Simulation summary

## cation–anion codoped Pca2₁ HfO2 (V on 12.5% of cation sites, N on 6.25% of anion sites), stress-free, one quasi-random Hf28V4O60N4 cell, uniform polarization reversal through the tetragonal structure
HSE06 on r2SCAN+rVV10 geometries results
remark: not checked against measurements; the tetragonal structure is distorted
switching barrier: 90.5 meV per formula unit